Compound & Symmetry & System & Method & Remark & Result \\
\hline
V$_3$Pd$_4$ & No. 191 & - & r2SCAN meta-GGA & - & DOS near E$_F$ (about ±0.4 eV) 0.871 states/eV per atom \\
In$_5$Ga$_3$P$_8$ & No. 1 & lead substituting for indium (site 1 of 5), 1 in 10 & optB88-vdW & - & calculated max. energy gap near E$_F$ 0.424 eV; calculated energy of the lowest unoccupied state relative to the highest occupied state 0.000 eV \\
(10$\bar{1}$0) SrAgIn surface & No. 189 & 6.7 Å film & r2SCAN meta-GGA & - & γ$_{surf}$ 0.71 J m-2 \\
(010) BeCdHgTe$_3$ surface & No. 8 & 8.7 Å film & DFT (PBEsol) & - & calculated E$_g$^dir 1.407 eV \\
K2HOBr & P21/m & (010) surface, 6.3 Å film & DFT-LDA & - & ionization potential (IP) 4.66 eV \\
(0001) ScPt$_2$Zn$_2$Ga$_2$ surface & No. 166 & 13.8 Å film & r2SCAN meta-GGA & - & γ$_{surf}$ 1.30 J m-2 \\
Te$_2$Se & No. 186 & 2D slab, 2 layers & LDA (VWN) & - & hole conductivity effective mass (directional harmonic mean) 1.652 m_e \\
(110) Ti$_3$In surface & No. 225 & 6.9 Å film & r2SCAN meta-GGA & doubtful: the cell's symmetry or starting geometry may have kept it from a lower structure & net magnetization 0.91 μB/atom \\
L12 Fe$_3$Ge & - & - & PBEsol+DMFT & - & highest long-lived on-site d-electron moment in the paramagnetic (PM) phase 1.504 μ_B; max. instantaneous d moment 2.177 μ_B \\
SiSbTe3 & R-3, #148 & two-dimensional crystal, 1 monolayer & r2SCAN+rVV10 & - & EA 3.80 eV \\
Ti2Ir3Sn2 & R3m & (11-20) surface, 11.0 Å film & optB88-vdW & - & work function φ 4.56 eV \\
Ga$_3$Al$_2$BAs$_6$ & No. 156 & germanium substituting for aluminum (site 1 of 2), 1 in 6 & DFT-LDA & - & calculated energy of the lowest unoccupied state relative to the highest occupied state 0.000 eV \\
Zr$_3$Ge & No. 1 & neutral zirconium-site vacancy (4-fold site), 32-atom cell, Zr-rich & PET-OMAD-S (machine-learned potential) & - & ΔE$_f$ 3.12 eV \\
(10$\bar{1}$0) ScIn$_2$N$_3$ surface & No. 164 & 8.5 Å film & r2SCAN meta-GGA & - & average nearest-neighbor distance 2.160 angstrom; slab thickness between the outermost nuclei 7.171 angstrom; smallest interatomic separation 2.005 angstrom \\
(010) Ba$_2$SiO$_4$ surface & No. 11 & 8.5 Å film & r2SCAN+D4 & - & ionization potential (IP) 5.46 eV \\
Hf3Fe8Ga & Cm & - & DFT (PBEsol) & - & DOS near E$_F$ (about ±0.4 eV) 0.853 states/eV per atom; spin polarization near the Fermi level -2.38 %; maximum local spin moment 1.764 μ_B \\
Sr$_5$MgZn$_2$ & No. 69 & lanthanum substituting for strontium (9-fold site), 1 in 20 & HSE06 hybrid DFT & - & substitutional energy 0.22 eV \\
Al2MoO6 & P42/mnm & (100) surface, 4.5 Å film & DFT (PBEsol) & - & ionization potential (IP) 7.51 eV \\
(11$\bar{2}$0) Sc$_2$PBi surface & No. 166 & 5.7 Å film & r2SCAN meta-GGA & - & average nearest-neighbor distance 2.723 angstrom; slab thickness between the outermost nuclei 4.714 angstrom; smallest interatomic separation 2.607 angstrom \\
Ti$_3$Ir$_2$Sn$_3$ & No. 189 & tungsten substituting for titanium, 1 in 9 & r2SCAN meta-GGA & doubtful: the average over energy may be far from the value at the Fermi level itself, and can even change the other way & DOS near E$_F$ (about ±0.4 eV) 0.651 states/eV per atom \\
BaSi2-type SrGe$_2$ & - & neutral germanium-site vacancy (site 3 of 3), 24-atom cell, Ge-rich & PET-OMat-S (machine-learned potential) & - & ΔE$_f$ 1.15 eV \\
Ga$_2$BN$_3$ & No. 38 & - & HSE06 hybrid DFT & doubtful: it includes the strain energy of another functional's geometry & E$_{mix}$ (ref. BN and GaN, both P$\bar{6}$m2) 77.48 meV per atom \\
SrGe$_3$ & No. 139 & gallium substituting for germanium (site 2 of 2), 1 in 24 & DFT (PBEsol) & - & substitutional energy -0.04 eV \\
RbSO2H & C2/m & Ra substituting for Rb (5-fold site), 1 in 8 & optB86b-vdW & - & net spin magnetisation per cell 1 μ_B; maximum local spin moment 0.316 μ_B \\
Hg6Zn3Cd3Se4Te8 & C2 & - & HSE06 hybrid DFT & doubtful: it includes the strain energy of another functional's geometry & E$_{mix}$ (ref. Hg$_3$Zn$_3$Se$_2$Te$_4$ and Hg$_3$Cd$_3$Se$_2$Te$_4$, both Pmm2) -1.169 meV per atom \\
(100) Cs$_4$RhO$_4$ surface & No. 87 & 17.2 Å film & r2SCAN meta-GGA & not the ground state & γ$_{surf}$ 0.37 J m-2 \\
double perovskite Sr$_2$AlTaO$_6$ & No. 225 & manganese substituting for aluminum, 1 in 4 & r2SCAN meta-GGA & - & lattice constant a 7.830 angstrom; doped-site bond distance d$_{avg}$, averaged over the 6 nearest neighbours 1.970 angstrom; change in average atomic volume 1.396 % \\
(001) CoNi$_4$ surface & No. 87 & 6.9 Å film & DFT-LDA & - & calculated electronic band gap 0.00 eV \\
Nb$_9$Mo$_7$ & No. 221 & tin substituting for niobium (next to 7 Mo and 1 Nb), 1 in 18 & r2SCAN meta-GGA & - & lattice constant a 6.468 angstrom; doped-site bond distance d$_{avg}$, averaged over the 8 nearest neighbours 2.849 angstrom; change in average atomic volume 0.612 % \\
Al$_3$P$_2$As & No. 115 & neutral aluminum on the arsenic site, 48-atom cell, from the pure elements & DFT (PBEsol) & - & ΔE$_f$ 3.50 eV \\
SnPt$_3$Se$_8$ & No. 164 & neutral platinum on the selenium site (site 1 of 4), 36-atom cell & HSE06+D3(BJ) & - & DOS near E$_F$ (about ±0.4 eV) 0.062 states/eV per atom \\
(110) Ti$_2$WAl surface & No. 123 & 11.4 Å film & r2SCAN meta-GGA & - & work function φ 4.59 eV \\